Simulation summary

Compound; Symmetry; System; Theory; Remark; Result
HfZrO4; P21/c; -; r²SCAN; -; "rms displacement at 298 K (Hf, a) 0.061 Å; rms displacement at 298 K (Hf, b) 0.065 Å; rms displacement at 298 K (Hf, c) 0.061 Å; rms displacement at 298 K (Zr, a) 0.064 Å; rms displacement at 298 K (Zr, b) 0.068 Å; rms displacement at 298 K (Zr, c) 0.064 Å"
ZnIn3AsSe4; P1; n-type carriers; r2SCAN + SOC; -; "Seebeck coefficient at 600 K (doping 1e+18 per cm³) -321 μV/K; Seebeck coefficient at 600 K (doping 1e+19 per cm³) -145 μV/K; Seebeck coefficient at 600 K (doping 1e+20 per cm³) -46 μV/K"
SnSiP3; Pnma; -; HSE06 + SOC; -; "undoped conductivity over relaxation time (c, 300 K) 160 ×10¹⁸ per Ω m s; undoped conductivity over relaxation time (c, 600 K) 160 ×10¹⁸ per Ω m s; undoped conductivity over relaxation time (c, 900 K) 160 ×10¹⁸ per Ω m s"
Ba2MgBi2; Cmc21; -; r2SCAN and r2SCAN+rVV10; signs depend on the cell's orientation; "Pockels coefficient (r23) 1.61 pm/V; Pockels coefficient (r33) -1.50 pm/V; Pockels coefficient (r42) 1.03 pm/V; Pockels coefficient (r13) 1.03 pm/V; Pockels coefficient (r51) 0.53 pm/V"